Calculations on the reaction RhCl(CO)2* → RhCl(CO)* + CO* on Si-terminated MnP-type RhSi(011) (axes b < a < c) precovered with 12.6 H per nm² (slab cell with a surface area of 1.58 nm²) with rev-vdW-DF2 (remark: this method missed its lab check on clean surfaces' barriers; the layer rearranges into a higher form than its reference, and a lower one may exist; it may split as it lands; the barrier may be too high, as the path starts above the reactants' lowest state; the saddle has no imaginary mode on a rigid slab) yield an energy barrier for the surface reaction from the adsorbed initial state of 1.35 eV.
With HSE06, we obtain for Mg on Ga's site with added H near the interface of Al2O3 on Al0.25Ga0.75N(0001) (Ga-face Al₀.₂₅Ga₀.₇₅N(0001)/Al₂O₃, interface no. 1, 3.5 Å on the Al₀.₂₅Ga₀.₇₅N side) (remark: one site in one model; its depth differs with its charge; not checked against measurements) an energy of reaction for passivation, with the atomic chemical potential fixed by H₂ molecules and E_F at the centre of the Al₀.₂₅Ga₀.₇₅N band gap (negative if energy is released) of -0.33 eV.
Calculations on a surface Ga atom (bonded to 4 N, and to Al of the adsorbate; 1.1 Å below the adsorbate-free surface's top heavy atom) beside reacted AlMe2(OiPr) (split into C4H10AlO (on Ga and N) and CH3 (on Ga)) on GaN(101̄0) (clean surface) (θ = 1.01 nm⁻²) with r2SCAN ΔSCF on r2SCAN+rVV10 geometries (remark: its lab check passed, but had no case like this; its calibration, in a metal, may not carry over; other products may be lower) yield a Ga 2p3/2 core-level binding energy (CLBE, from the surface's pre-adsorption vacuum level, aligned to one measured peak) of 1121.75 eV.
With r2SCAN ΔSCF on r2SCAN+rVV10 geometries, we obtain for a surface N atom (bonded to H and 2 Si; 0.3 Å below the adsorbate-free surface's top heavy atom) beside reacted iPrOH (split into C3H7O (on Si) and H (on N)) on bare β-Si₃N₄ (0001) surface (θ = 0.67 nm⁻²) (remark: its lab check passed, but had no case like this; the surface is metastable, as it has a lower form; other products may be lower) a N 1s core-level binding energy (CLBE, from the surface's pre-adsorption vacuum level, aligned to one measured peak) of 403.41 eV, a N 1s binding energy shift relative to the substrate peak of 0.77 eV, an initial-state N 1s chemical shift referenced to the substrate signal of 0.21 eV and a final-state component of the N 1s CLS (referenced to the substrate line) of 0.56 eV.
With r2SCAN molecular dynamics, we obtain for one impact of a neutral 15 eV He atom on pristine tungsten (100) surface (perpendicular impact on a slab at 0 K, lateral offsets of 1.86 and 1.91 Å from two uppermost W atoms, depth positive below the highest host atom and negative above) (remark: one trajectory, not a mean) an increase in potential energy at t = 16.6 fs of 9.37 eV, an increase in potential energy at t = 20.2 fs of 7.65 eV, an increase in potential energy at t = 23 fs of 13.50 eV, an increase in potential energy at t = 51.5 fs of 10.46 eV, an increase in potential energy at t = 115.7 fs of 10.17 eV and an increase in potential energy at t = 178.3 fs of 11.07 eV.
With rev-vdW-DF2//r2SCAN+rVV10, we obtain for the removal of one surface atom as AuF3(g) on initially bare Au(100), after adsorbing 5.9 F per nm² (1.34 nm² cell) (remark: not checked against measurements; an upper bound) a minimum removal energy over the sites sampled, any ligands coming from the surface of 3.60 eV.
With DD-PBE0 on HSE06 geometries, we obtain for a P–P defect pair (P_{Ge}–P_{Si}) in zincblende Si₀.₅Ge₀.₅ (F4̄3m) (an ordered alloy, charge +1, spin 1/2, about C3v symmetry, nucleus: Ge with 1 P at 2.38 Å and 3 Si at 2.39 to 2.41 Å, 2.38 Å from the atom with the most spin, mean of 3 alike) a Voronoi spin population of the atom of 0.025 electrons.
With LAK on r2SCAN geometries, we obtain for an O atom (bonded to 2 In and 1 Ga; 3.14 Å from the defect) at interstitial H (charge +1; as a hydroxyl; nearest metals In at 2.5 Å, In at 2.6 Å, In at 2.8 Å, Ga at 2.8 Å and In at 3.1 Å) in amorphous In-Ga oxide (In:Ga = 2:1) (remark: such values missed their lab check; a learned potential made the glass) a ¹⁷O C_Q of 3.54 MHz.